| compound | space group | case | theory | remark | result |
|---|---|---|---|---|---|
| InGa2P3 | Cm | +0.75% uniaxial strain along [100] | PET-MAD-S 1.6 (machine-learned potential) | - | V/N 22.1 Å3/atom |
| Al2GeSiO7 | Cm | - | GGA-PBE | doubtful | reciprocal of the direction-averaged inverse hole effective mass 2.006 m₀ |
| NaLaTi₂O₆ | P4/mmm, #123 | - | GGA-PBE | - | calculated band gap 2.00 eV |
| InGa₃N₃Sb | P3m1, #156 | biaxial ε_∥ = -1%, (0001) plane | rev-vdW-DF2 | - | unit-cell parameter a 3.171 Å; lattice parameter c 14.42 Å; density 6.449 g/cc; ⟨d_NN⟩ 2.079 Å; shortest In–neighbor distance in the first coordination shell 2.245 Å; largest In–ligand distance in the first coordination shell 2.245 Å |